First-principles data

When the (010) facet of orthorhombic HfPtSi₂ [Pmc2₁] (film 6.8 angstroms in thickness) is calculated with DFT (PBE), the average nearest-neighbor distance is 2.521 Å, the slab thickness between the outermost nuclei is 5.825 Å and the separation of the closest pair of atoms is 2.483 Å.
When the (110) facet of cubic Ta₂ReRu [Fm3̄m] (film 4.5 angstroms in thickness) is calculated with DFT (PBE), the average nearest-neighbor distance is 2.607 Å, the slab thickness between the outermost nuclei is 2.152 Å and the separation of the closest pair of atoms is 2.606 Å.
When a (110) thin film of indium monophosphide (thickness ≈ 8 Å, N substituted for the outermost P) is calculated with DFT (PBEsol), the average nearest-neighbor distance is 2.258 Å, the geometric thickness (center to center of the outermost atoms) is 5.335 Å and the shortest interatomic distance between a substituted site and the remainder of the film is 2.130 Å.
When the (112̄0) facet of trigonal magnesium germanium nitride [P3m1] (film 6.4 angstroms in thickness) is calculated with DFT (PBEsol), the average nearest-neighbor distance is 1.849 Å, the slab thickness between the outermost nuclei is 5.238 Å and the separation of the closest pair of atoms is 1.731 Å.